## MoP4 (C2/m, no. 12)
DFT-r2SCAN results
electronic density of states near the Fermi level (within about 0.2 eV): 0.286 states/eV per atom
direction-averaged ω_p: 2.842 eV
⟨ρλ⟩ (orientational average): 28.71 10⁻¹⁶ Ω m²

## NbPt2Se3Te3 (P3m1, no. 156)
r2SCAN+D3(BJ) results
electronic density of states near the Fermi level (within about 0.2 eV): 0.367 states/eV per atom

## Lu2Mn3NiSi4 (C222, no. 21)
v2-sregTM results
electronic density of states near the Fermi level (within about 0.2 eV): 0.452 states/eV per atom
spin polarization P close to the Fermi level: -2.50 %
largest on-site spin moment: 1.952 μB

## In2S2Te (R3m, no. 160)
r2SCAN+SOC results
electronic density of states near the Fermi level (within about 0.2 eV): 0.216 states/eV per atom

## AsGa2In3N4 (R3m, no. 160), ε_[0001] = +1.5%, uniaxial
optB88-vdW results
electronic density of states near the Fermi level (within about 0.2 eV): 0.041 states/eV per atom

## TaCrSiC3 (P3m1)
DFT-r2SCAN results
electronic density of states near the Fermi level (within about 0.2 eV): 0.349 states/eV per atom
spin polarization P close to the Fermi level: -36.06 %
largest on-site spin moment: 2.022 μB

## Cu2GeHgSe2Te2 (Fmm2, no. 42)
DFT-PBEsol results
electronic density of states near the Fermi level (within about 0.2 eV): 0.099 states/eV per atom
Hill shear modulus: 21.80 GPa
Young's modulus E in the Hill approximation: 58.22 GPa
Poisson's ratio (Hill): 0.336
longitudinal wave velocity of the polycrystalline aggregate: 3.635 km s⁻¹
speed of sound (shear waves, polycrystal): 1.808 km s⁻¹

## Pt2S2Te4Zr (P3m1, no. 156)
M06-SX results
electronic density of states near the Fermi level (within about 0.2 eV): 0.163 states/eV per atom

## AgMgTe2 (Amm2, no. 38)
WC results
electronic density of states near the Fermi level (within about 0.2 eV): 0.409 states/eV per atom
mean Fermi speed: 4.772 10⁵ m/s

## MgAs2 (P21/m)
DFT-HSE06 results
electronic density of states near the Fermi level (within about 0.2 eV): 0.055 states/eV per atom

## HfIn6 (Fm-3m, no. 225)
DFT-HSE06 results
electronic density of states near the Fermi level (within about 0.2 eV): 0.402 states/eV per atom

## SeTaTe3Zr (P3m1, no. 156), (0001)-plane biaxial strain: -0.5%
rVV10 results
electronic density of states near the Fermi level (within about 0.2 eV): 0.543 states/eV per atom
energy relative to the unstrained structure: 0.478 meV atom⁻¹
average in-plane normal stress (+ tensile, − compressive): -0.488 GPa